DFT results

[SevenNet-l3i5+D3(BJ) (machine-learned potential)] Ba2Hf2O12Pb2TiZr [Fmmm, no. 69]: highest zone-centre vibration of the computed cell = 807.2 cm⁻¹